Computed values

crystal & case & theory & remark & NN distance around Ru [angstrom] \\
\hline
amorphous Si$_{3}$N$_{4}$ with one added Ru atom & for q = +3, averaged over cells with only the lowest-energy site of each counted & r²SCAN & this method missed its lab check; a learned potential made the glass; the guest binds to a flaw of the glass in some cells & 2.00 \\
an extra Ru atom in amorphous SiO2 with one OH group to six Si & charge +3, mean over cells' lowest sites & r²SCAN & this method missed its lab check; the glass is a bond-switching model & 1.87 \\